Computed values

Crystal  System  Method  Remark  Electron barrier (interface that the polarization points away from) [eV]  Electron barrier (interface that the polarization points toward) [eV]  Hole barrier (interface that the polarization points away from) [eV]  Hole barrier (interface that the polarization points toward) [eV]
short-circuited TiN(111)/Pca2_1-Hf$_{0.5}$Zr$_{0.5}$O$_2$(001)/TiN(111) heterostructure with each electrode terminated by its Ti plane  8 cation planes thick, ordered alloy, rock-salt TiN strained to fit the film, abrupt single-domain model, polarization counted from cubic fluorite, with Hf in place of all the outermost cations at its top interface, polarized toward the top interface  PBEsol with a finer k-mesh on r2SCAN+rVV10 geometries  the same calculation in HSE06 missed its lab check  0.75  0.85  3.32  3.21